DFT results

Ba$_2$SH$_2$ (space group P$\bar{3}$m1, No. 164), $\mathrm{Se_{S}}$ defect, 1 in 6
functional: MACE-MPA-0 (machine-learned potential)
ΔE$_{sub}$: 0.11 eV

L12 TaCo3 (space group Pm-3m), V substituting for Ta, 1 in 8
functional: r2SCAN meta-GGA
density of states within about 0.4 eV of the Fermi energy: 0.805 states/eV per atom

Ca$_4$La (space group R$\bar{3}$m, No. 166), (11$\bar{2}$0)-oriented surface, 3.8 Å film
functional: HSE06 hybrid DFT
remark: doubtful: it includes the strain energy of another functional's geometry
surface energy per unit area: 0.61 J/m²

ZrAuCu (space group P$\bar{6}$m2, No. 187), (11$\bar{2}$0)-oriented surface, 6.7 Å film
functional: HISS
density of states within about 0.2 eV of the Fermi energy: 0.819 states/eV per atom

Sr$_2$Au$_3$Al$_4$Sb (space group P$\bar{4}$m2, No. 115), neutral $\mathrm{v_{Au}}$ defect (4-fold site), 30-atom cell
functional: DFT (PBEsol)
average outward relaxation of the first-neighbor shell around the defect: 0.289 angstrom
largest displacement magnitude among host-lattice atoms: 0.346 angstrom

Pd$_{15}$AuIn$_4$ (space group P4/mmm, No. 123)
functional: r2SCAN+rVV10
density of states within about 0.4 eV of the Fermi energy: 0.752 states/eV per atom

carbon (space group R$\bar{3}$m, No. 166), $\mathrm{P_{C}}$ defect (site 1 of 2), 1 in 64
functional: r2SCAN meta-GGA
total spin moment per cell: 1 Bohr magnetons
largest single-site spin moment (m$_{max}$): 0.068 Bohr magnetons

antifluorite dimagnesium germanide, $\mathrm{Be_{Mg}}$ defect, 1 in 32
functional: SevenNet-0+D3(BJ) (machine-learned potential)
ΔE$_{sub}$: 1.34 eV